DFT results

crystal, space group, case, functional, remark, result
Tl3TaS4, I-43m, -, r²SCAN and r²SCAN+rVV10, signs depend on the cell's orientation, Pockels coefficient r41 0.20 pm/V
niobium diphosphide, No. 12, electron carriers, r²SCAN+SOC, "The undoped crystal's own electrons and holes change the coefficient by 10 μV/K or more up to 10²⁰ per cm³ at 300 K, up to 10²⁰ at 600 K and up to 10²⁰ at 900 K, and the second set's often at heavier doping and lower temperature too. Those values, of which some even have their sign reversed, hang on the overlap, and on giving electrons and holes the same relaxation time. r2SCAN can close a real gap. HSE06 gives these bands no gap", "Seebeck coefficient (1e+18 cm⁻³ doping, 300 K) 26 μV/K; Seebeck coefficient (1e+19 cm⁻³ doping, 300 K) 24 μV/K; Seebeck coefficient (1e+20 cm⁻³ doping, 300 K) -6 μV/K; Seebeck coefficient (1e+21 cm⁻³ doping, 300 K) -27 μV/K"
SnTeSe4, No. 12, -, r²SCAN and r²SCAN+rVV10, -, high-frequency relative permittivity 14.0; ionic contribution to the dielectric constant 37.1; index of refraction 3.74; double refraction 1.125; reflectivity below the band gap 0.334; electronic dipole polarizability 31.6 Å³ per formula unit
BaCa2Y6O12, No. 174, -, r²SCAN, -, refractive index n⊥ for polarisation normal to c 1.969; index of refraction for c-polarized light 2.001